Calculated properties

We ran r2SCAN+U and HSE06 on Co3V2O8 in No. 36 and found that its ε∞ is 4.72, its ionic part of the relative permittivity is 5.58, its optical index n is 2.17, its birefringence magnitude is 0.038, its reflectance R (hν < Eg) is 0.136 and its clamped-ion polarisability is 19.0 Å³ per formula unit.
When Bi3TiNbO9 in I4mm is calculated with r2SCAN (remark: has imaginary modes), the frequency of the most unstable phonon mode is -194 cm⁻¹, the max. phonon frequency is 983 cm⁻¹ and the highest long-wavelength LO phonon frequency ωLO is 837 cm⁻¹.
When AgMg2GaS4 in I-42m is calculated with r2SCAN, the Ag-projected mean phonon frequency is 69 cm⁻¹, the Mg-projected mean phonon frequency is 257 cm⁻¹, the Ga-projected mean phonon frequency is 183 cm⁻¹ and the S-projected mean phonon frequency is 253 cm⁻¹.
We ran r2SCAN and r2SCAN+rVV10 on BiSbS3 in No. 62 and found that its highest LO frequency of the IR-active modes is 314 cm⁻¹.
We ran r2SCAN on Sc2WO6 in No. 150 and found that its averaged Sc self-IFC is 218 N/m, its averaged W self-IFC is 607 N/m and its averaged O self-IFC is 226 N/m.
When Sr4BiSbO in No. 63 is calculated with HSE06, the ε∞ is 7.47, the optical index n is 2.73, the birefringence magnitude is 0.089, the reflectance R (hν < Eg) is 0.216 and the clamped-ion polarisability is 35.1 Å³ per formula unit.
When K3LiSi4 in No. 62 (temperature: 300 K) is calculated with r2SCAN, the median mean free path of heat-carrying phonons is 8.4 nm, the κ-weighted median phonon speed is 2.1 km/s and the median phonon lifetime (heat-carrying modes) is 3.3 ps.
When Sc5GeS4 in I4/m is calculated with r2SCAN, the plasma energy ħω_p along a is 4.6 eV and the ωp (E ∥ c) is 5.2 eV.